Simulation summary

Ag2Al2Sr (I4/mmm, No. 139) by MS-PBEl (remark: doubtful: it includes the strain energy of another functional's geometry) => formation energy -0.3 eV per atom
CSi3 (P-3m1, No. 164), +3% uniaxial strain along [11-20] by PBEsol => lowest optical phonon at the zone centre (negative if imaginary) 86.82 cm⁻¹